When the initial uptake of RuO4 after the inhibitor butanoic acid (100 Pa; a full layer wherever it stays) on bare Cu(111) versus methylated amorphous SiO₂ (a model of SiOCH), with 2.8 Si-CH₃ and 1.4 OH per nm² (p_precursor = 10 Pa) is calculated with transition-state theory on r2SCAN+rVV10 (no better than guessing on published processes) (remark: this method missed its lab check on sticking probabilities; first steps on ideal surfaces, not a film's selectivity; one patch of a glass that a learned potential made; the slab may have a lower form; this approach missed its lab check on selectivity; uptake on Cu(111) is rough; uptake on SiOCH may be too low), the log10 of the ratio of the uptake rate on Cu(111) to that on SiOCH at 150 °C is -1.3 and the log10 of the ratio of the uptake rate on Cu(111) to that on SiOCH at 250 °C is -1.0.